DFT results

We ran DD-r2SCAN on a complex of a missing carbon atom and silicon-site magnesium in 4H-silicon carbide (hk configuration, C(h) and Si(k) sites, total magnetic moment 0 μ_B for q = 0 and 1 μ_B for q = -1) and found that its charge-state transition level (0/−1) referenced to the VBM is 2.35 eV and its charge-state transition level (0/−1) under the CBM is 1.16 eV.

We ran HSE on aluminum-site hafnium in theta-alumina (most stable configuration of each charge state) (remark: not checked against measurements) and found that its charge-state transition level (0/−1) referenced to the VBM is 5.83 eV, its pressure dependence of the (0/-1) level above EV, d(ET − EV)/dP is 7 meV/GPa and its d(EC − ET)/dp, 0/-1 level is 39 meV/GPa.

When silicon-site gold in beta-silicon nitride is calculated with DD-RSH-CAM (remark: spin-orbit coupling matters here, and is left out; less sure for a partly filled d or f shell), the charge-state transition level (+1/0) referenced to the VBM is 0.95 eV, the charge-state transition level (+1/0) under the CBM is 5.93 eV, the charge-state transition level (0/−1) referenced to the VBM is 1.73 eV, the charge-state transition level (0/−1) under the CBM is 5.15 eV, the charge-state transition level (−1/−2) referenced to the VBM is 2.87 eV and the charge-state transition level (−1/−2) under the CBM is 4.01 eV.

When an indium–arsenic divacancy in CuAu-type In0.5Ga0.5As (ordered alloy, lowest-energy configuration for each charge state) is calculated with r²SCAN (remark: not checked against measurements), the charge-state transition level (+1/0) referenced to the VBM is 0.00 eV, the pressure dependence of the (+1/0) level above EV, d(ET − EV)/dP is -11 meV/GPa and the d(EC − ET)/dp, +1/0 level is 107 meV/GPa.

When boron-site cobalt in cubic boron arsenide (total spin moment of 2 μB in the 0 charge state and 3 μB in the -1 charge state) is calculated with HSE, the charge-state transition level (0/−1) referenced to the VBM is 0.34 eV and the charge-state transition level (0/−1) under the CBM is 1.48 eV.

When Sn_S in free-standing monolayer 1T-SnS2 is calculated with rev-vdW-DF2 (remark: the same atoms are lower as another defect; such values missed their lab check), the charge-state transition level (+2/+1) referenced to the VBM is 0.12 eV, the charge-state transition level (+2/+1) under the CBM is 1.36 eV, the ε(+2/+1) − E_vac is -6.82 eV, the charge-state transition level (+1/0) referenced to the VBM is 0.67 eV, the charge-state transition level (+1/0) under the CBM is 0.81 eV and the ε(+1/0) − E_vac is -6.27 eV.

When yttrium-site phosphorus in cubic yttrium oxide (Ia-3) (Wyckoff position 24d, coordinated by 6 O at an average distance of 2.28 Å) is calculated with r2SCAN with HSE06 band edges (remark: the host's gap may be too narrow), the charge-state transition level (+2/0) referenced to the VBM is 3.71 eV and the charge-state transition level (+2/0) under the CBM is 1.94 eV.

When nitrogen-site phosphorus in wurtzite gallium nitride (total spin moment of 1 μB in the +1 charge state and 0 μB in the 0 charge state) is calculated with HISS (remark: this method missed its lab check), the charge-state transition level (+1/0) referenced to the VBM is 0.35 eV and the charge-state transition level (+1/0) under the CBM is 3.71 eV.

We ran dielectric-dependent range-separated hybrid r2SCAN on O2_Se in free-standing monolayer 1T-ZrSe2 (remark: a shallow level, mostly set by the cell's size; depends on the cell's size; one charge is never the lowest in HSE06 (negative U); such values missed their lab check) and found that its charge-state transition level (−1/−2) referenced to the VBM is 0.74 eV, its charge-state transition level (−1/−2) under the CBM is 1.08 eV and its ε(-1/-2) − E_vac is -5.75 eV.

We ran r2SCAN+rVV10 + spin-orbit coupling on V_Te–O_Te vacancy–substitution complex, coplanar, in isolated monolayer 2H-MoTe2 (remark: such values missed their lab check) and found that its charge-state transition level (−1/−2) referenced to the VBM is 1.64 eV, its charge-state transition level (−1/−2) under the CBM is -0.60 eV and its ε(-1/-2) − E_vac is -3.31 eV.

We ran DD-r2SCAN on a complex of a missing oxygen atom and gallium-site magnesium in beta-gallium oxide (C2/m) (most stable configuration of each charge state) (remark: its two charges lie on unlike sites or axes; not checked against measurements) and found that its charge-state transition level (+1/−1) referenced to the VBM is 3.68 eV, its pressure dependence of the (+1/-1) level above EV, d(ET − EV)/dP is -23 meV/GPa and its d(EC − ET)/dp, +1/-1 level is 67 meV/GPa.

When a complex of a missing boron atom and nitrogen-site carbon in boron nitride (BN) (F-43m) (most stable configuration of each charge state) is calculated with HSE (remark: not checked against measurements), the charge-state transition level (0/−1) referenced to the VBM is 2.09 eV, the pressure dependence of the (0/-1) level above EV, d(ET − EV)/dP is 1 meV/GPa and the d(EC − ET)/dp, 0/-1 level is 3 meV/GPa.

We ran DD-RSH-CAM on S on O's site in α-quartz SiO2 (P3221) (remark: the host's gap may be too wide) and found that its charge-state transition level (+1/0) referenced to the VBM is 3.49 eV and its charge-state transition level (+1/0) under the CBM is 7.43 eV.

When Mo interstitial in a-La2O3 (mean of per-cell minimum-energy sites) is calculated with PBEsol on r2SCAN geometries (remark: not checked against measurements; a learned potential made the glass; charge or spin leaves the guest in some cells; this method may prefer other sites), the charge-state transition level (+3/+2) referenced to the VBM is 2.50 eV and the charge-state transition level (+2/+1) referenced to the VBM is 2.60 eV.

When O_i defect in amorphous In-Ga-Zn oxide, cation ratio In:Ga:Zn = 1:1:2 (at a site where it rests at charge 0 as a peroxide ion, with O bonded to Zn at 1.98 Å, In at 2.30 Å, In at 2.33 Å, and O bonded to Zn at 2.05 Å, Zn at 2.30 Å) is calculated with r²SCAN (remark: a learned potential made the glass; not checked against measurements, and a related check on crystals missed; one site in one model), the charge-state transition level (0/−2) referenced to the VBM is 0.18 eV.

We ran r2SCAN with HSE06 band edges on Ba on Ti's site in anatase TiO2 (I41/amd) (remark: the host's gap is unsure; the carriers probably lie mostly on the host's atoms) and found that its charge-state transition level (0/−2) referenced to the VBM is 1.93 eV and its charge-state transition level (0/−2) under the CBM is 1.71 eV.

We ran G₀W₀@r2SCAN + r2SCAN relaxation energies on strontium-site chromium in cubic strontium titanate (Pm-3m) (remark: less sure for a partly filled d or f shell; the host's gap is unsure; not converged with the cell's size; not checked against measurements) and found that its charge-state transition level (+4/+3) referenced to the VBM is 0.20 eV.

When interstitial S inside the layer in free-standing monolayer WS2 (2H) under 2% biaxial tension is calculated with HSE (remark: the same atoms are lower as another defect; such values missed their lab check), the charge-state transition level (+1/0) referenced to the VBM is 0.28 eV, the charge-state transition level (+1/0) under the CBM is 1.60 eV and the ε(+1/0) − E_vac is -5.75 eV.

We ran PBEsol on r2SCAN geometries on Mo interstitial in a-HfSiO4 (mean of per-cell minimum-energy sites) (remark: not checked against measurements; a learned potential made the glass) and found that its charge-state transition level (+4/+3) referenced to the VBM is 1.01 eV, its charge-state transition level (+3/+2) referenced to the VBM is 2.18 eV and its charge-state transition level (+2/+1) referenced to the VBM is 2.62 eV.

When germanium-site aluminum in α-quartz germanium dioxide (P3121) (most stable configuration of each charge state) is calculated with HSE (remark: not checked against measurements), the charge-state transition level (+1/0) referenced to the VBM is 0.53 eV, the pressure dependence of the (+1/0) level above EV, d(ET − EV)/dP is 0 meV/GPa and the d(EC − ET)/dp, +1/0 level is 56 meV/GPa.

When hafnium-site arsenic in ordered Hf0.5Zr0.5O2 (P-1) (chemically ordered alloy) is calculated with r2SCAN with HSE06 band edges (remark: the host's gap may be too narrow; this method missed its lab check), the charge-state transition level (+1/−1) referenced to the VBM is 2.28 eV and the charge-state transition level (+1/−1) under the CBM is 3.10 eV.

We ran HSE on an interstitial tantalum atom in zinc-blende ZnSe (F-43m) (remark: a lower state may be missing; spin-orbit coupling matters here, and is left out; less sure for a partly filled d or f shell; the host's gap may be too narrow; this method missed its lab check) and found that its charge-state transition level (+3/+2) referenced to the VBM is 0.40 eV, its charge-state transition level (+3/+2) under the CBM is 2.02 eV, its charge-state transition level (+2/+1) referenced to the VBM is 2.04 eV and its charge-state transition level (+2/+1) under the CBM is 0.38 eV.

We ran r2SCAN with HSE06 band edges + a hydrogenic model with r2SCAN's band mass on an interstitial phosphorus atom in wurtzite indium nitride (P63mc) (remark: an unsure finite-size correction; a lower state may be missing; this method missed its lab check) and found that its charge-state transition level (+1/0) referenced to the VBM is 0.67 eV and its charge-state transition level (+1/0) under the CBM is 0.01 eV.

We ran HSE on an adatom of Au on the Se face on free-standing monolayer MoSSe (Janus 2H) (remark: such values missed their lab check) and found that its charge-state transition level (+1/0) referenced to the VBM is 0.31 eV, its charge-state transition level (+1/0) under the CBM is 1.79 eV, its ε(+1/0) − E_vac is -5.75 eV, its charge-state transition level (0/−1) referenced to the VBM is 1.76 eV, its charge-state transition level (0/−1) under the CBM is 0.35 eV and its ε(0/-1) − E_vac is -4.31 eV.